{"formula": "La2In3Bi3", "sg": "Pmmm", "xc": "r2SCAN+rVV10", "density ρ [g/cm^3]": 8.98, "formation energy ΔEcp relative to the most competing phases [meV atom⁻¹]": 24, "cohesive energy [eV atom⁻¹]": 3.64, "DOS at EF [per eV per atom]": 0.45}
{"formula": "Ge5Te2S8", "sg": "P-4, #81", "case": "(100) facet", "xc": "DFT (r2SCAN)", "surface energy σ [J/m²]": 0.35}
{"formula": "La6Zn2O6Te2Se3", "sg": "I-4m2", "case": "(107) surface", "xc": "DFT (r2SCAN)", "remark": "may be polar", "surface energy σ [J/m²]": 0.79}
{"formula": "Hf2GeSiO8", "sg": "I-4", "case": "interstitial Ag", "xc": "the study of a defect (r2SCAN, against HSE06's band edges)", "defect formation enthalpy at mid-gap EF under the growth conditions most favourable to the defect [eV]": 7.14, "mid-gap formation enthalpy ΔHf of the Ag interstitial (Δμ_Ag = 0 relative to the element) [eV]": 7.14}
{"formula": "Pd5PbAs", "sg": "P4/mmm", "xc": "DFT (r2SCAN)", "V/N [A^3/atom]": 16.8}
{"formula": "YCuO3", "sg": "Pbcm", "case": "no spin", "xc": "DFT (r2SCAN)", "density ρ [g/cm^3]": 5.52, "cohesive energy [eV atom⁻¹]": 5.61}
{"formula": "ZrNiGe", "sg": "Pnma, #62", "xc": "DFT (r2SCAN)", "formation enthalpy [eV atom⁻¹]": -0.82}
{"formula": "post-aragonite SrCO3", "sg": "Pmmn", "xc": "G0W0 from r2SCAN", "theoretical fundamental band gap from G₀W₀ [eV]": 8.08}
{"formula": "CsMo2O4F5", "sg": "C2/c, #15", "xc": "HSE06+D3", "formation enthalpy [eV atom⁻¹]": -2.35}
{"formula": "La4Sc4PS10Cl", "sg": "P1, #1", "xc": "DFT (r2SCAN)", "bulk modulus K [GPa]": 74}
{"formula": "FeGa2Ge", "sg": "P42nm, #102", "xc": "r2SCAN+rVV10", "formation enthalpy [eV atom⁻¹]": 0.01}
{"formula": "TlVO3", "sg": "Pbcm", "xc": "DFT (r2SCAN)", "magnetization M [μB/atom]": 0.00}
{"formula": "CuFe2O4", "sg": "P4122", "observed": "CuFe2O4 (inverse spinel): saturation moment per atom 0.186 μB (0 K)", "xc": "DFT (r2SCAN)", "magnetization M [μB/atom]": 0.14}
{"formula": "Ta3Hg2C2", "sg": "R-3m", "xc": "DFT (r2SCAN)", "V/N [A^3/atom]": 15.1}
{"formula": "ScSBr", "sg": "Pmmn, #59", "case": "(001) facet", "xc": "r2SCAN+rVV10", "surface energy σ [J/m²]": 0.11}
{"formula": "ScAl2Se4", "sg": "P-3m1, #164", "xc": "r2SCAN+rVV10", "formation enthalpy [eV atom⁻¹]": -1.22}